With r²SCAN, we obtain for Zr3PdIn4 (P4/mmm) a Drude plasma energy ħΩ_p of 4.20 eV, an rms Fermi velocity ⟨v_F²⟩^(1/2) of 5.60 ×10⁵ m/s, a ρ_0 × λ of 16.2 ×10⁻¹⁶ Ω m², a minimum plasma frequency of 3.58 eV, a maximum plasma energy ħω_p of 4.49 eV and a resistivity × MFP along the best axis of 14.1 ×10⁻¹⁶ Ω m².
Calculations on tetragonal La3RhTe2 (I4/mmm) with r2SCAN+rVV10 yield a Drude plasma energy ħΩ_p of 2.93 eV, an rms Fermi velocity ⟨v_F²⟩^(1/2) of 3.91 ×10⁵ m/s, a ρ_0 × λ of 25.9 ×10⁻¹⁶ Ω m², a minimum plasma frequency of 1.45 eV, a maximum plasma energy ħω_p of 3.43 eV and a resistivity × MFP along the best axis of 20.4 ×10⁻¹⁶ Ω m².
With r²SCAN, we obtain for monoclinic CaMg3Sn2 (C2/m) a Drude plasma energy ħΩ_p of 2.63 eV, an rms Fermi velocity ⟨v_F²⟩^(1/2) of 5.13 ×10⁵ m/s, a ρ_0 × λ of 39.0 ×10⁻¹⁶ Ω m², a minimum plasma frequency of 0.97 eV, a maximum plasma energy ħω_p of 3.51 eV and a resistivity × MFP along the best axis of 23.2 ×10⁻¹⁶ Ω m².
Calculations on tetragonal BaPdSi3 (I4mm) with r²SCAN yield a Drude plasma energy ħΩ_p of 4.97 eV, an rms Fermi velocity ⟨v_F²⟩^(1/2) of 7.38 ×10⁵ m/s, a ρ_0 × λ of 15.7 ×10⁻¹⁶ Ω m², a minimum plasma frequency of 3.63 eV, a maximum plasma energy ħω_p of 5.53 eV and a resistivity × MFP along the best axis of 13.3 ×10⁻¹⁶ Ω m².